Calculated properties

With vdW-DF3-opt1, we obtain for intermetallic Hf2Pt2GaBi (P-4m2) a bulk modulus of 143 GPa.

With MACE-MPA-0 (machine-learned potential), we obtain for Zr3Ta3In2 (I4mm) (on the lattice of Ta3Nb3In2) a bulk modulus of 198 GPa.

With optB88-vdW, we obtain for bct In a bulk modulus of 31 GPa. In experiments on it, the bulk modulus is 41.1 GPa (fct).

Calculations on intermetallic Hf3Au5 (P4/mmm) with SevenNet-0 (machine-learned potential) yield a bulk modulus of 153 GPa.

Calculations on ZnSn2Se3 (I4/mmm) with DFT (PBEsol) yield a bulk modulus of 49 GPa.

Calculations on intermetallic AlTa2Nb4 (C2/m) with PET-OMat-S (machine-learned potential) yield a bulk modulus of 159 GPa.

Calculations on Ti2Nb2CrN5 (R-3m) (R-3m order with 43% unlike pairs) with MACE-MPA-0 (machine-learned potential) yield a bulk modulus of 273 GPa.

Calculations on intermetallic Sc6Ru3Pd2 (Immm) with DFT (r2SCAN) yield a bulk modulus of 121 GPa.

Calculations on intermetallic Sc3AuIn2 (P4/mmm) with DFT (r2SCAN) yield a bulk modulus of 83 GPa.

Calculations on Fe5Ga (P4/mmm) (on the lattice of Fe5Si) with DFT (r2SCAN) yield a bulk modulus of 193 GPa.

Calculations on Rb2SnSeTe (P21/m) with PET-OMat-S (machine-learned potential) yield a bulk modulus of 11 GPa.

Calculations on PdPtSi2 (Pmc21) with HISS yield a bulk modulus of 189 GPa.

Calculations on CoCu4Al2 (R-3m) with EAM (force field) (remark: doubtful: it relaxed to a cell whose proportions differ from the given one's by over 8%) yield a bulk modulus of 89 GPa.

Calculations on intermetallic CuIrNiAl (Pmmm) with DFT (r2SCAN) yield a bulk modulus of 221 GPa.

With SevenNet-0 (machine-learned potential), we obtain for Mn2Ru4SiGe (P4/mmm) a bulk modulus of 247 GPa.

With DFT (r2SCAN), we obtain for Pt5CuSi (platinum copper silicide) (P4/mmm) (cell parameters taken from Pt5AgSi) a bulk modulus of 182 GPa.